Calculated properties

Calculations on thermal ALD of Ru on Ru(10-15) cycling Ru(Me-amd)2(CO)2 (step 1), O2 (step 2) and H2 (step 3) (doses: 10 Pa for 2 s then 100 Pa for 10 s then 100 Pa for 10 s, with 5 s purges, Me-amd: N,N'-dimethylacetamidinate) with a mean-field microkinetic model on rev-vdW-DF2 (worse than guessing on published processes) (remark: this model missed its lab check; every site acts as a step edge in the model; the precursor already loosens a ligand as it lands; the model has no sink for the precursor's carbon, so any that stays limits growth; by-products leave only because the model's crowding weakens their binding; self-limited growth) yield a net GPC (Ru, 100 °C) of 1.1 atoms/nm², a net GPC (Ru, 200 °C) of 10 atoms/nm², a net GPC (Ru, 300 °C) of 14 atoms/nm² and a net GPC (Ru, 400 °C) of 9.7 atoms/nm².